Compound & Space group & Case & Method & Remark & Result \\
\hline
rhombohedral LaAlO3 & R-3c & C on La's site & r2SCAN with HSE06 band edges & this method missed its lab check & most positive thermodynamically stable charge state 1 e \\
α-As2Se3 & - & Pd(As) defect, 4e Wyckoff site, 3 Se neighbours, mean distance 2.42 Å & DD-RSH-CAM & - & most positive thermodynamically stable charge state 1 e \\
ordered In0.25Al0.75As & P-43m, no. 215 & Ni(Al) defect, alloy with an ordered atomic arrangement & r2SCAN with HSE06 band edges & a charge may not be stable; this method missed its lab check & most positive thermodynamically stable charge state 1 e \\
ordered Mg0.5Zn0.5O & Pmc2_1, no. 26 & La(Mg) defect, alloy with an ordered atomic arrangement & DD-RSH-CAM & a further charge may be stable; this method missed its lab check & most positive thermodynamically stable charge state 1 e; minimum stable charge q_min 0.00 e \\
stibnite Sb2S3 & Pnma, no. 62 & Al(Sb) defect, Wyckoff 4c, CN = 5 (S), d_avg = 2.70 Å & HSE06 & a further charge may be stable; a charge may not be stable; a lower state may be missing & most positive thermodynamically stable charge state 0.00 e; minimum stable charge q_min -2 e \\
Dy2O3 & Ia-3 & P on O's site & HSE06 & a further charge may be stable; not checked against measurements & most positive thermodynamically stable charge state 7 e \\
rutile GeO2 & P4_2/mnm, no. 136 & Mn(i) defect & r2SCAN with HSE06 band edges & a lower state may be missing; a further charge may be stable & most positive thermodynamically stable charge state 4 e; minimum stable charge q_min 0.00 e \\
cristobalite-like GeSe2 & I-42d, no. 122 & C(Se) defect & r2SCAN+rVV10 with HSE06 band edges & a charge may not be stable; a further charge may be stable & most positive thermodynamically stable charge state 2 e \\
ordered Hf0.5Zr0.5O2 & Cmmm, no. 65 & P(O) defect, occupying the 4g lattice site, which has 1 hafnium and 2 zirconium nearest neighbours at 2.10 Å on average & DD-RSH-CAM & this method missed its lab check & most positive thermodynamically stable charge state 7 e \\
YAl3N4 & Cm, no. 8 & Ce(Al) defect, atomically ordered alloy, substitution at the 2a Wyckoff site, 4 neighbouring N atoms, average site–N distance 1.96 Å & r2SCAN with HSE06 band edges & not checked against measurements & most positive thermodynamically stable charge state 1 e \\